tetragonal Cr₂IrRh (P4/mmm) was studied in WC, where its D(E) averaged from about 0.4 eV below to about 0.4 eV above E_F equals 1.088 states/eV per atom.
Ruddlesden-Popper Sr₃Fe₂O₆ was studied in DFT-r2SCAN (remark: not the ground state), where its D(E) averaged from about 0.4 eV below to about 0.4 eV above E_F equals 0.165 states/eV per atom, its spin polarisation near the Fermi level equals -50.42 % and its highest spin magnetic moment among all atomic sites equals 3.730 μ_B.